First-principles data

HfO2 (hafnia) (No. 29), point defect In_{Hf}, charge 0, spin 1/2, about C1 symmetry, nucleus: O with 1 In at 2.07 Å and 2 Hf at 2.08 to 2.14 Å, 2.91 Å from the atom with the most spin; HSE06 (remark: a lower, rearranged state exists; the electron may be partly the host's own); oxygen-17 hyperfine interaction tensor eigenvalue closest to zero 0.75 MHz; oxygen-17 hyperfine interaction tensor eigenvalue with the middle absolute value 0.81 MHz; ¹⁷O A-tensor eigenvalue of largest magnitude -14.2 MHz; core-polarization contribution to the ¹⁷O isotropic hyperfine coupling constant 4.13 MHz